formula; symmetry; case; theory; HSE06 high-frequency dielectric constant in the independent-particle approximation
tetragonal BaN2Zr; P4/nmm; wavelength: 589; HSE06 with independent particles; 6.03